In4BiTe2 [I41/amd], Cl substituting for Te, 1 in 8; DFT-r2SCAN; unit-cell parameter c: 9.657 Å
Ge [P43212], Te substituting for Ge (site 2 of 2), 8.33% Te; DFT-r2SCAN; unit-cell parameter c: 7.271 Å; mean distance between the dopant and its 4 nearest neighbours: 2.915 Å; relative variation of the volume per atom: 7.298 %
O8SiSn6 [I-4m2], selenium substitutional on tin, 1 out of 12; DFT-r2SCAN; unit-cell parameter c: 9.427 Å; mean distance between the dopant and its 2 nearest neighbours: 1.814 Å; relative variation of the volume per atom: -1.522 %
delafossite silver indium oxide, vanadium substitutional on indium, 1 out of 7; DFT-r2SCAN (remark: doubtful); unit-cell parameter c: 18.88 Å
F2NP [Cmc21], antimony substitutional on phosphorus, 1 out of 8; HSE06+D3; unit-cell parameter c: 5.049 Å; mean distance between the dopant and its 4 nearest neighbours: 1.878 Å; relative variation of the volume per atom: 5.175 %
Bi6O12W [R-3], sulfur substitutional on oxygen (next to 1 W), 1 out of 24; DFT-r2SCAN; unit-cell parameter c: 9.468 Å; relative variation of the volume per atom: 3.608 %
Al5Co4Ti [P4/mmm], gallium substitutional on cobalt (site 2 of 2), 1 out of 16; DFT-r2SCAN (remark: doubtful: two programs disagree under PBEsol); unit-cell parameter c: 15.56 Å
GeIrSr2 [R3m], nickel substitutional on iridium, Ni doping level: 25%; DFT-r2SCAN (remark: doubtful); unit-cell parameter c: 24.83 Å
Ruddlesden-Popper Ba2ZrO4 [I4/mmm], As substituting for O (next to 2 Zr), 1 in 20; DFT-HSE06; unit-cell parameter c: 13.39 Å; mean distance between the dopant and its 2 nearest neighbours: 2.593 Å; relative variation of the volume per atom: 6.017 %
As2GeTe4 [R-3m], titanium substitutional on germanium, 1 out of 4; r2SCAN+rVV10 (remark: doubtful); unit-cell parameter c: 40.14 Å
ordered Hf0.5Zr0.5O2 [I41md], scandium substitutional on hafnium, 1 out of 4; DFT-HSE06 (remark: doubtful: the cells may differ in a second way, such as a distortion that only some of them made, so their differences needn't come from the stated change); unit-cell parameter c: 10.41 Å; mean distance between the dopant and its 4 nearest neighbours: 2.065 Å; relative variation of the volume per atom: 1.584 %
Hf5Te4 [I4/m], Sn substituting for Hf (13-fold site), 1 in 15; DFT-r2SCAN; unit-cell parameter c: 3.818 Å; mean distance between the dopant and its 13 nearest neighbours: 3.284 Å; relative variation of the volume per atom: 1.390 %
Ba2PdPt [P21/m]; DFT-r2SCAN (remark: doubtful: two programs disagree under PBEsol); unit-cell parameter c: 8.800 Å
TlZnCl3 [Cc], I substituting for Cl (site 2 of 3), 1 in 18; DFT-HSE06; unit-cell parameter c: 7.179 Å; avg. dopant–NN distance: 2.575 Å; relative variation of the volume per atom: 3.231 %
O5Ti4 [I4/m], niobium substitutional on titanium, 1 out of 16; DFT-r2SCAN; unit-cell parameter c: 4.108 Å; mean distance between the dopant and its 6 nearest neighbours: 2.148 Å; relative variation of the volume per atom: 1.157 %
YNi4SnAl2 [C2/m]; DFT-PBEsol; unit-cell parameter c: 8.826 Å; theoretical density: 6.770 g/cm³; ⟨dNN⟩: 2.490 Å; average distance from Sn to its 8 nearest neighbors: 2.629 Å
F5NaORb2Zr [I4mm]; DFT-HSE06 (remark: doubtful: two programs disagree under PBEsol); unit-cell parameter c: 8.849 Å
ordered Hf0.5Ti0.5NbGe [Fmm2]; DFT-r2SCAN; unit-cell parameter c: 14.56 Å; theoretical density: 8.763 g/cm³; ⟨dNN⟩: 2.689 Å; average distance from Hf to its 5 nearest neighbors: 2.734 Å
Bi2Cl2STe [P3m1], antimony substitutional on tellurium, Sb doping level: 11.1%; r2SCAN+D3(BJ) (remark: doubtful: the k-mesh, or the interpolation on it, may be too coarse); unit-cell parameter c: 12.44 Å; mean distance between the dopant and its 3 nearest neighbours: 3.007 Å; relative variation of the volume per atom: -0.193 %
keatite (silicon dioxide); DFT-HSE06 (remark: doubtful: the cell may not be fully relaxed); unit-cell parameter c: 9.041 Å; vs experiment: a = 7.46, c = 8.6 Å (keatite)
CoNiAl [I41md], Ge substituting for Al (next to 2 Al, 6 Co and 4 Ni), 25% Ge; DFT-r2SCAN (remark: doubtful: two programs disagree under PBEsol); unit-cell parameter c: 22.30 Å
La2Pd4Sn3Ge [C222], Zn substituting for Sn (4-fold site), 1 in 9; DFT-r2SCAN; unit-cell parameter c: 10.44 Å; mean distance between the dopant and its 4 nearest neighbours: 2.505 Å; relative variation of the volume per atom: -1.389 %
ferroelectric lithium tantalate, zinc substitutional on tantalum, 1 out of 8; DFT-r2SCAN (remark: doubtful); unit-cell parameter c: 13.89 Å
CuSbF6 [P-31c], Cd substituting for Cu, 1 in 6; DFT-r2SCAN; unit-cell parameter c: 9.818 Å; mean distance between the dopant and its 6 nearest neighbours: 2.228 Å; relative variation of the volume per atom: 2.046 %
rutile stannic oxide [P42/mnm], arsenic substitutional on oxygen, As doping level: 12.5%; DFT-r2SCAN; unit-cell parameter c: 3.313 Å; mean distance between the dopant and its 3 nearest neighbours: 2.371 Å; relative variation of the volume per atom: 16.04 %
alpha-germanium monotelluride, sodium substitutional on germanium, 1 out of 16; DFT-r2SCAN (remark: doubtful); unit-cell parameter c: 11.07 Å
rhombohedral bismuth(III) telluride [R-3m], sulfur substitutional on tellurium (3-fold site), 1 out of 21; r2SCAN+D3(BJ) (remark: doubtful: the k-mesh, or the interpolation on it, may be too coarse); unit-cell parameter c: 31.57 Å; relative variation of the volume per atom: -1.058 %
trigonal silver fulminate (AgNCO) [R-3], As substituting for C, 1 in 6; DFT-PBEsol; unit-cell parameter c: 5.643 Å; avg. dopant–NN distance: 1.797 Å; relative variation of the volume per atom: 9.007 %
zirconium tungstate [C2/m]; DFT-PBEsol (remark: doubtful); unit-cell parameter c: 6.518 Å; β (conventional cell): 100.7 degrees
Co2Li3Ti3 [P-62m]; DFT-r2SCAN; unit-cell parameter c: 2.863 Å; theoretical density: 4.021 g/cm³; ⟨dNN⟩: 2.498 Å; average distance from Ti to its 12 nearest neighbors: 2.760 Å
C4CoCsO4 [I-4], chlorine substitutional on oxygen, 1 out of 16; DFT-r2SCAN; unit-cell parameter c: 5.473 Å; avg. dopant–NN distance: 1.714 Å; relative variation of the volume per atom: 3.395 %
Ag2Cl4Zn [I-4], selenium substitutional on chlorine, Se doping level: 3.12%; DFT-r2SCAN; unit-cell parameter c: 11.07 Å; mean distance between the dopant and its 3 nearest neighbours: 2.469 Å; relative variation of the volume per atom: -0.378 %